First-principles data

We ran r²SCAN on YNiRh (Imma) and found that its L* is 81, its CIELAB a* (+ red, − green) is -1, its b* (CIELAB color) is 1 and its C* value in CIELAB color space is 2.

When PtCuAl<sub>4</sub> (#123) is calculated with r²SCAN, the L* is 85, the CIELAB a* (+ red, − green) is 4, the b* (CIELAB color) is 38 and the C* value in CIELAB color space is 39.